Computed values

At the HSE level, Cu2InAlS4 [I-42m] shows a mean atomic volume of 20.0 Å³ per atom.